1. cubic In2O3, nitrogen replacing oxygen: HSE06 (remark: the host's gap may be too narrow; not checked against measurements) transition level above valence band (+3/+2) 1.27 eV, transition level below conduction band (+3/+2) 1.34 eV, transition level above valence band (0/-1) 1.92 eV, transition level below conduction band (0/-1) 0.69 eV
2. hydroxylated hexagonal La2O3(0001), with 10.0 OH per nm², C atom (in C9H17N2Zr; bonded to H, 2 C and Zr; one of 5 alike) of the adsorbed product of the step O-H* + ZrCp(NMe2)3 → O-Zr(C5H5)(NMe2)2* + HNMe2, coverage 0.83 per nm²: r²SCAN ΔSCF on r²SCAN+rVV10 geometries (remark: not checked against measurements; one of several forms of this termination; the surface is metastable, as it has a lower form; the product may have lower forms; a little less sure, as it converged slowly) core-level C 1s binding-energy shift (relative to C bonded to H, 2 C and Zr in gaseous ZrCp(NMe2)3) -1.41 eV, final-state (screening) part of the C 1s shift (relative to C bonded to H, 2 C and Zr in gaseous ZrCp(NMe2)3) -0.79 eV
3. [MoO(OH)3(H2O)](aq) + NH2OH(aq) = [MoO(NH2OH)(OH)3](aq) + H2O, ligand, in any protonation state: hydroxylamine: PBE0-D3(BJ)/SMD//B3LYP-D4 with 12 explicit outer waters (remark: not checked against measurements, and ωB97M-V/SMD's mean absolute error on binding constants is 1.8 log units) log10 of the equilibrium constant at 25 °C 3.7
4. the reaction SiH4* → SiH3* + H* on Mo(110) precovered with 2.9 (CH3)3CN per nm², 1.75 nm² cell: optB88-vdW//rev-vdW-DF2 (remark: the same calculation in rev-vdW-DF2 missed its lab check on clean surfaces' barriers; it may split as it lands) activation barrier from the adsorbed reactant 0.19 eV
5. Mg in place of Al paired with Hf in place of Al at the 180° domain wall on (11-20) in wurtzite AlN, the armchair inversion boundary, charge 0, defect at (0.333, 0.667, 0) and (-0.333, 0.333, -0.5) of the non-polar parent's cell, one defect per 107 Å² of wall: LDA on r²SCAN+rVV10 geometries (remark: not checked against measurements) binding energy to the wall (positive if they attract) 0.039 eV, size of its energy difference between the two domains 0.066 eV
6. α-cristobalite SiO2(101) surface with 4.9 single silanol groups per nm², gain peak (mostly the Si-H stretch of SiH2 bonded to two O; the lower in wavenumber of 2 such) in the infrared difference spectrum (after less before, reacting groups only, field normal to the surface, 20 cm-1 line width) of the step O-SiH3* + H2O → O-SiH2(OH)* + H2 (earlier: SiH3(NiPr2) binds at O-H and loses NiPr2 as HNiPr2), computational cell 1.6 nm² in area: r²SCAN+rVV10 (remark: not checked against measurements; the product may have lower forms) infrared intensity gained (per cell, as that of one line of the same height) 4.0 km/mol
7. the reaction CCC* → C2* + C* on Al-terminated γ-TiAl(110): RPBE//rev-vdW-DF2 (remark: not checked against measurements) reaction energy (each species adsorbed separately) 0.53 eV
8. clean surface of InGaZnO4 in the amorphous phase, O atom (bonded to C, and to Zn of the surface) of intact adsorbed acetic acid, adsorbate coverage of 0.86 per nm²: PBEsol ΔSCF on r²SCAN+rVV10 geometries (remark: not checked against measurements; one small patch, and a learned potential made the glass; at best metastable, as a reacted form is lower) core-level O 1s binding-energy shift (relative to O bonded to C in gaseous AcOH) -0.32 eV
9. Cu self-diffusion along the Σ27 (115)[1-10] symmetric tilt grain boundary in fcc Cu: r2SCAN (remark: this method missed its lab check) activation energy including any defect formation (along [1-10]) 1.22 eV, activation energy including any defect formation (along [55-2]) 1.53 eV
10. a-InGaZnO (In:Ga:Zn = 1:1:2), O atom (bonded to 2 Ga and 1 Zn; 3.65 Å from the defect) at interstitial H (charge -1; as a hydroxyl; nearest metals Zn at 2.3 Å, Zn at 2.3 Å, Ga at 2.5 Å, Ga at 2.8 Å and In at 3.0 Å): HSE06 on r²SCAN geometries (remark: such values missed their lab check; a learned potential made the glass; metals trap two of the electrons, and in HSE06 such forms are almost never as stable as charge +1; the sign means little, as η is near 1) quadrupole coupling C_Q of ¹⁷O 5.48 MHz
11. gas-phase reaction e + BCl2(NSi2H6) → BCl(NSi2H6) + Cl⁺ + 2e: ωB97M-V//ωB97X-D3(BJ) (remark: not checked against measurements) thermochemical threshold energy at 0 K 18.21 eV
12. gas-phase DEA channel SnF2(OH)2 + e⁻ → SnF2(OH)⁻ + OH: ωB97M-V//ωB97X-D3(BJ) (remark: not checked against measurements) thermochemical threshold energy at 0 K -0.09 eV
13. amorphous indium zinc oxide with an atomic In:Zn ratio of 1:3, Zn atom (neighbours O at 1.97, 2.02, 2.03 and 2.03 Å; nearest metal Zn at 2.69 Å; 5.11 Å from the defect) at an O vacancy (charge +1; the missing O was bonded to 1 In and 3 Zn; nearest metals Zn at 1.9 Å, Zn at 2.0 Å, Zn at 2.1 Å, In at 2.2 Å and Zn at 3.1 Å): LAK on r²SCAN geometries (remark: not checked against measurements; a learned potential made the glass; it may ionize in a larger cell; the isotropic part lacks core polarization; this form is never the stable one in HSE06) isotropic ⁶⁷Zn hyperfine coupling 9.8 MHz, principal ⁶⁷Zn hyperfine value (smallest in size) 9.2 MHz, principal ⁶⁷Zn hyperfine value (middle in size) 9.4 MHz, principal ⁶⁷Zn hyperfine value (largest in size) 10.7 MHz
14. a-InGaZnO (In:Ga:Zn = 5:1:3), O atom (bonded to 2 In, 1 Ga and 1 Zn; 3.77 Å from the defect) at an O vacancy (charge +2; the missing O was bonded to 3 In and 1 Zn; nearest metals In at 2.3 Å, In at 2.7 Å, Zn at 2.7 Å, In at 2.8 Å and In at 3.4 Å): r2SCAN (remark: not checked against measurements; a learned potential made the glass; includes a lasting rearrangement of the glass; without the cell's charged background, about 0.2 eV higher per unit of positive charge; with the core hole its sign may differ) initial-state O 1s binding-energy shift (relative to its element's mean in the defect-free film) 0.09 eV, initial-state O 1s binding-energy shift (relative to the same atom without the defect) -0.31 eV
15. gaseous Co(hfac)3, hfac: hexafluoroacetylacetonato: PBE0-D3(BJ) Co-O distance (centre to ligand) 1.871 Å, intrinsic atomic orbital charge on the central Co 1.35 e, Bader charge on the central Co 1.58 e
16. single gas-phase pair of neutral Be and N atoms, lowest electronic state found, relative to the separated-atom limit: scalar-relativistic CCSD(T) (remark: not checked against measurements) interaction energy (1.2 Å apart) 0.511 eV, interaction energy (1.3 Å apart) -0.417 eV